Q: What does DFT (LDA) give for SrHfBi6 (P4/mmm)?
A: The electronic density of states near the Fermi level (within about 0.4 eV) is 0.585 states/eV per atom.

Q: What does DFT (LDA) give for Hf on a lattice site in hcp Zr (1 out of 36)?
A: The electronic density of states near the Fermi level (within about 0.4 eV) is 1.083 states/eV per atom.

Task: estimate the DFT-PBEsol result for Ta3Nb3C2B4 (P-3m1).
Answer: electronic density of states near the Fermi level (within about 0.4 eV) 0.316 states/eV per atom

Task: estimate the DFT-PBEsol result for Zr substituting for Hf (site 1 of 2) in Hf3TiN4 (Pmmm) (1 in 12).
Answer: electronic density of states near the Fermi level (within about 0.4 eV) 0.329 states/eV per atom

Task: estimate the DFT-PBEsol result for ScTaPd6 (P4/mmm) (remark: doubtful).
Answer: electronic density of states near the Fermi level (within about 0.4 eV) 0.208 states/eV per atom

Task: estimate the DFT-PBE result for a neutral Ir vacancy in Ir2P (Fm-3m) (24-atom cell).
Answer: electronic density of states near the Fermi level (within about 0.4 eV) 0.425 states/eV per atom

Q: What does revTPSS give for V substituting for Ta (site 1 of 5) in Ta5NbC3 (Cm) (20% V)?
A: The electronic density of states near the Fermi level (within about 0.4 eV) is 0.382 states/eV per atom.

Q: What does DFT-r2SCAN give for neutral Hf on the Be site (site 6 of 10) in Be<sub>24</sub>HfMn (#12) (26-atom simulation cell)?
A: The electronic density of states near the Fermi level (within about 0.4 eV) is 0.181 states/eV per atom, the spin polarisation of the electronic states near the Fermi level is 0.47 %, the net spin magnetisation per cell is 2.286 μ_B and the highest spin moment of any atom is 2.673 μ_B.

Task: estimate the DFT-PBE result for a Nb-for-Hf substitution (15-fold site) in Hf<sub>5</sub>Si<sub>3</sub> (#193) (5% Nb substitution).
Answer: electronic density of states near the Fermi level (within about 0.4 eV) 0.535 states/eV per atom

Q: What does DFT-r2SCAN give for the neutral Li vacancy (next to 4 Li and 4 Sn) in Li<sub>5</sub>Sn<sub>2</sub> (#166) (28-atom simulation cell)?
A: The electronic density of states near the Fermi level (within about 0.4 eV) is 0.172 states/eV per atom.

Q: What does r²SCAN+D4 give for AgTe<sub>2</sub>Se (#139) (remark: doubtful)?
A: The electronic density of states near the Fermi level (within about 0.4 eV) is 0.450 states/eV per atom.

Task: estimate the PBE+D3(BJ) result for In<sub>2</sub>Ga<sub>4</sub>AsSb<sub>5</sub> (#6).
Answer: electronic density of states near the Fermi level (within about 0.4 eV) 0.073 states/eV per atom

Task: estimate the DFT (LDA) result for the neutral Sn vacancy in CdSnPAs (#160) (28-atom simulation cell).
Answer: electronic density of states near the Fermi level (within about 0.4 eV) 0.283 states/eV per atom

Q: What does DFT (LDA) give for a Cl-for-C substitution in 211 MAX phase Zr<sub>2</sub>AlC (1 out of 8)?
A: The electronic density of states near the Fermi level (within about 0.4 eV) is 0.412 states/eV per atom.

Q: What does rev-vdW-DF2 give for Hf<sub>3</sub>Ge<sub>4</sub>Si<sub>2</sub> (#21)?
A: The electronic density of states near the Fermi level (within about 0.4 eV) is 0.379 states/eV per atom.

Q: What does PBE+D3(BJ) give for VW<sub>2</sub>NbS<sub>8</sub> (#25)?
A: The electronic density of states near the Fermi level (within about 0.4 eV) is 0.333 states/eV per atom, the spin polarisation of the electronic states near the Fermi level is -10.96 % and the highest spin moment of any atom is 0.568 μ_B.